Simulation summary

1. I dissociation step SiI3OC(CH3)(CHC(CH3)(O))(ad) → SiI2OC(CH3)(CHC(CH3)(O))(ad) + I(ad) on the Si-terminated PtSi(011) slab (bulk cell with b < a < c): harmonic transition-state theory on optB88-vdW//rev-vdW-DF2 (remark: the same calculation in rev-vdW-DF2 missed its lab check on barriers; the barrier may be too low, as DFT didn't follow the whole path) log10 of the backward rate constant in s⁻¹ (300 °C, per site at unit coverages) -0.3, log10 of the reaction probability per collision from the gas (300 °C) 0.0
2. surface reaction Si3H8_ads + F_ads → SiH3SiH2SiH2_ads + HF_ads on Si-terminated Mo5Si3(110): harmonic transition-state theory on RPBE//rev-vdW-DF2 (remark: a bond is so stretched that an adsorbate may be little more than its pieces; only an estimate, as no saddle converged; a reactant or product has no intact minimum) log10 of the backward rate constant in s⁻¹ (300 °C, per site at unit coverages) 11.1
3. reaction TaCp(CO)4* → Ta(cyclo[CCHCHCHCH])(CO)4* + H* on Si-terminated TaSi2(10-12): harmonic transition-state theory on RPBE//rev-vdW-DF2 (remark: the surface itself rearranges) log10 of the backward rate constant in s⁻¹ (300 °C, per site at unit coverages) 3.3, log10 of the reaction probability per collision from the gas (300 °C) -25.2
4. the reaction SiCl3OH* → SiCl2OH* + Cl* on Si-terminated hexagonal MoSi2(10-11): harmonic transition-state theory on RPBE//rev-vdW-DF2 log10 of the backward rate constant in s⁻¹ (300 °C, per site at unit coverages) -0.3, log10 of the reaction probability per collision from the gas (300 °C) -16.1
5. N2O* dissociation to N2* + O* at the (0001) surface of cobalt: harmonic transition-state theory on RPBE//rev-vdW-DF2 log10 of the backward rate constant in s⁻¹ (300 °C, per site at unit coverages) -15.3, log10 of the reaction probability per collision from the gas (300 °C) -6.9
6. AlI4* → AlI3* + I* on the Al-terminated θ-CuAl2(001) surface: harmonic transition-state theory on r2SCAN+rVV10//rev-vdW-DF2 (remark: the same calculation in rev-vdW-DF2 missed its lab check on barriers) log10 of the backward rate constant in s⁻¹ (300 °C, per site at unit coverages) 8.9
7. reaction Mo((CH3)3CN)2(NH)* → Mo((CH3)3CN)2* + NH* on Mo/N-terminated β-Mo2N(001): harmonic transition-state theory on RPBE//rev-vdW-DF2 (remark: the program warned about an electronic state) log10 of the backward rate constant in s⁻¹ (300 °C, per site at unit coverages) 0.2
8. TaBr5* + H* → TaBr4* + HBr* on the N-terminated ε-TaN(10-11) surface: harmonic transition-state theory on r2SCAN+rVV10//rev-vdW-DF2 (remark: the same calculation in rev-vdW-DF2 missed its lab check on barriers; only an estimate, as no saddle converged; a reactant or product has no intact minimum) log10 of the backward rate constant in s⁻¹ (300 °C, per site at unit coverages) -1.6
9. *RhF6 + *AlCl2 → *RhF5 + *AlCl2F on the mixed Al/Rh-terminated RhAl(110) surface: harmonic transition-state theory on RPBE//rev-vdW-DF2 (remark: only an estimate, as no saddle converged) log10 of the backward rate constant in s⁻¹ (300 °C, per site at unit coverages) -20.2
10. dissociation of adsorbed HCOOH into adsorbed COOH and H on F-precovered Mo(110) (7.1 F atoms per nm²), periodic surface cell of 1.12 square nanometres: harmonic transition-state theory on r2SCAN+rVV10//rev-vdW-DF2 (remark: the same calculation in rev-vdW-DF2 missed its lab check on clean surfaces' barriers; the barrier may be too high, as the path starts above the reactants' lowest state; the layer rearranges into a higher form than its reference, and a lower one may exist) log10 of the backward rate constant in s⁻¹ (300 °C, per site at unit coverages) 8.0
11. splitting of chemisorbed Si3H8 into adsorbed SiH3SiH2SiH2 and a hydrogen adatom on Si-terminated C54-type TiSi2(111): harmonic transition-state theory on RPBE//rev-vdW-DF2 (remark: it probably has a faster way to split) log10 of the backward rate constant in s⁻¹ (300 °C, per site at unit coverages) 9.6, log10 of the reaction probability per collision from the gas (300 °C) -10.0
12. elementary step SiCl3N(C(CH3)(NCH(CH3)2))(CH(CH3)2)* → SiCl2N(C(CH3)(NCH(CH3)2))(CH(CH3)2)* + Cl* over CoSi2(111) with Si termination: harmonic transition-state theory on optB88-vdW//rev-vdW-DF2 (remark: the same calculation in rev-vdW-DF2 missed its lab check on barriers) log10 of the backward rate constant in s⁻¹ (300 °C, per site at unit coverages) -8.0, log10 of the reaction probability per collision from the gas (300 °C) -11.1
13. the reaction AlH(CH3)* → Al(CH3)* + H* on Al/Co-terminated CoAl(110): harmonic transition-state theory on RPBE//rev-vdW-DF2 log10 of the backward rate constant in s⁻¹ (300 °C, per site at unit coverages) 12.0
14. splitting of Ti(C2H4)Br3* into TiBr3* and C2H4* on Al-terminated γ-TiAl(110): harmonic transition-state theory on r2SCAN+rVV10//rev-vdW-DF2 (remark: the same calculation in rev-vdW-DF2 missed its lab check on barriers; the energy of spin polarization is rev-vdW-DF2's; the slab's lower magnetic state isn't used) log10 of the backward rate constant in s⁻¹ (300 °C, per site at unit coverages) 11.0
15. H transfer from adsorbed CH3CH2OH to adsorbed acac, giving Hacac* + CH3CH2O*, on Ni(111), Hacac: acetylacetone (enol), acac: acetylacetonate: harmonic transition-state theory on rev-vdW-DF2 (remark: this method missed its lab check on barriers) log10 of the backward rate constant in s⁻¹ (300 °C, per site at unit coverages) 11.3
16. dissociation of adsorbed Si2H6 into adsorbed SiH3SiH2 and H on O-precovered Ru(0001) (5.9 O atoms per nm²), periodic surface cell of 1.02 square nanometres: harmonic transition-state theory on optB88-vdW//rev-vdW-DF2 (remark: the same calculation in rev-vdW-DF2 missed its lab check on clean surfaces' barriers; an adsorbate has partly split) log10 of the backward rate constant in s⁻¹ (300 °C, per site at unit coverages) 12.9
17. reaction SiH3N(C(CH3)(NCH3))(CH3)* → Me-amd* + SiH3* on Sc/Si-terminated ScSi(010) (axes c < a < b), Me-amd: N,N'-dimethylacetamidinate: harmonic transition-state theory on r2SCAN+rVV10//rev-vdW-DF2 (remark: the same calculation in rev-vdW-DF2 missed its lab check on barriers; the program warned about an electronic state; it probably has a faster way to split) log10 of the backward rate constant in s⁻¹ (300 °C, per site at unit coverages) 1.8
18. *NbI5 + *SiCl3 → *NbI4 + *SiCl3I on Si-terminated NbSi2(10-12): harmonic transition-state theory on optB88-vdW//rev-vdW-DF2 (remark: the same calculation in rev-vdW-DF2 missed its lab check on barriers; the surface itself rearranges; further bonds break past the saddle) log10 of the backward rate constant in s⁻¹ (300 °C, per site at unit coverages) 7.2
19. the reaction HI* → H* + I* on Al/Ni-terminated NiAl(110) precovered with 10.7 O per nm², 0.94 nm² cell: harmonic transition-state theory on optB88-vdW//rev-vdW-DF2 (remark: the same calculation in rev-vdW-DF2 missed its lab check on clean surfaces' barriers; the surface itself rearranges; the saddle is mainly another motion than the bond's breaking) log10 of the backward rate constant in s⁻¹ (300 °C, per site at unit coverages) 2.0
20. the reaction Al(CH3CH(CH2)CH3)Br* → AlBr* + CH3CH(CH2)CH3* on Al-terminated Al3Ta(110): harmonic transition-state theory on RPBE//rev-vdW-DF2 (remark: the surface itself rearranges) log10 of the backward rate constant in s⁻¹ (300 °C, per site at unit coverages) 8.4
21. CH4* dissociation to CH3* + H* at the (211) surface of rhodium: harmonic transition-state theory on RPBE//rev-vdW-DF2 log10 of the backward rate constant in s⁻¹ (300 °C, per site at unit coverages) 7.9, log10 of the reaction probability per collision from the gas (300 °C) -6.7
22. formation of HCl* and Si* from SiCl* and H* on the Ni-terminated (100) facet of delta-Ni2Si (axis convention b < a < c): harmonic transition-state theory on RPBE//rev-vdW-DF2 (remark: the surface itself rearranges) log10 of the backward rate constant in s⁻¹ (300 °C, per site at unit coverages) 7.3
23. reaction Ti(CH3CH(CH3)O)2N* + H* → Ti(CH3CH(CH3)O)N* + CH3CH(CH3)OH* on N/Ti-terminated TiN(100): harmonic transition-state theory on optB88-vdW//rev-vdW-DF2 (remark: the same calculation in rev-vdW-DF2 missed its lab check on barriers; the saddle is only one stage's, and another may be higher; a lower minimum than the products' lies just after the saddle; DFT didn't follow the whole path) log10 of the backward rate constant in s⁻¹ (300 °C, per site at unit coverages) 11.0
24. detachment of acac from SiH3 in SiH3OC(CH3)(CHC(CH3)(O))* on Cu(111), with both fragments remaining adsorbed, acac: acetylacetonate: harmonic transition-state theory on RPBE//rev-vdW-DF2 (remark: it probably has a faster way to split) log10 of the backward rate constant in s⁻¹ (300 °C, per site at unit coverages) 6.3, log10 of the reaction probability per collision from the gas (300 °C) -17.4